With DFT (PBEsol), we obtain for trigonal hafnium zirconium sulfide HfZrS4 [P-3m1] (uniaxial strain ε = -1.5% along [1-100]) an electron effective mass of 0.52 m_e.
With DFT (r2SCAN), we obtain for IrV3O8 [C2/m] a mean distance from the Ir site to its 6 nearest neighbours of 1.994 Å.
Calculations on orthorhombic lithium cobalt oxide LiCo5O8 [Pmna] with PBE+U yield a largest spin moment on one atom of 2.930 μB.
With RPBE+D3, we obtain for trigonal lead tin phosphide PbSnP2 [P3m1] (remark: doubtful) an electron effective mass of 0.15 m_e.